Task: estimate the r2SCAN result for VNiPd₂ (I4/mmm, No. 139).
Answer: average volume of vanadium atoms by Bader partitioning 9.8 Å³, average volume of nickel atoms by Bader partitioning 11.9 Å³ and average volume of palladium atoms by Bader partitioning 15.8 Å³

Task: estimate the r2SCAN result for LiAg₂Cl₄ (Imma, No. 74).
Answer: average volume of lithium atoms by Bader partitioning 3.8 Å³, average volume of silver atoms by Bader partitioning 19.7 Å³ and average volume of chlorine atoms by Bader partitioning 28.5 Å³

Q: What does r²SCAN+U give for Mn₂PaO₆ (I4/mmm, No. 139)?
A: The average volume of manganese atoms by Bader partitioning is 6.9 Å³, the average volume of protactinium atoms by Bader partitioning is 14.9 Å³ and the average volume of oxygen atoms by Bader partitioning is 11.3 Å³.

Task: estimate the r2SCAN result for Pb₈Zn(BO₃)₆ (R3̄, No. 148).
Answer: average volume of lead atoms by Bader partitioning 25.0 Å³, average volume of zinc atoms by Bader partitioning 8.9 Å³, average volume of boron atoms by Bader partitioning 1.6 Å³ and average volume of oxygen atoms by Bader partitioning 14.8 Å³

Task: estimate the r2SCAN result for La₃NiPt₂Sn₃ (P6̄2m, No. 189).
Answer: average volume of lanthanum atoms by Bader partitioning 21.4 Å³, average volume of nickel atoms by Bader partitioning 16.6 Å³, average volume of platinum atoms by Bader partitioning 27.4 Å³ and average volume of tin atoms by Bader partitioning 25.0 Å³

Task: estimate the r²SCAN+U result for LiHgPu₂O₈ (Cmmm, No. 65).
Answer: average volume of lithium atoms by Bader partitioning 3.6 Å³, average volume of mercury atoms by Bader partitioning 19.1 Å³, average volume of plutonium atoms by Bader partitioning 14.2 Å³ and average volume of oxygen atoms by Bader partitioning 14.5 Å³

Q: What does r2SCAN give for MgZrTi₂N (P4/mmm, No. 123)?
A: The average volume of magnesium atoms by Bader partitioning is 6.3 Å³, the average volume of zirconium atoms by Bader partitioning is 23.1 Å³, the average volume of titanium atoms by Bader partitioning is 18.1 Å³ and the average volume of nitrogen atoms by Bader partitioning is 13.9 Å³.

Task: estimate the r²SCAN+U result for BaInCr2O8 (P-3).
Answer: average volume of barium atoms by Bader partitioning 24.2 Å³, average volume of indium atoms by Bader partitioning 11.7 Å³, average volume of chromium atoms by Bader partitioning 7.5 Å³ and average volume of oxygen atoms by Bader partitioning 16.6 Å³